DFT results

Hf (P63/mmc), Be migration by the interstitial mechanism | r²SCAN | magnetic moment of Be at the transition state 0 Bohr magnetons | relaxation volume ΔV_rel at the transition state 11.9 Å3 | closest Be-Hf contact in the saddle-point configuration 2.27 Å
Be on Ta's site in amorphous Ta50N32O18, mean over sites | r²SCAN (remark: a learned potential made the glass) | magnetic moment per Be atom 0 Bohr magnetons | minimum interatomic distance to Be 1.73 Å
Be_Ta in a-TaC, mean across local environments, one per site | r²SCAN (remark: a learned potential made the glass) | magnetic moment per Be atom 0 Bohr magnetons | minimum interatomic distance to Be 1.77 Å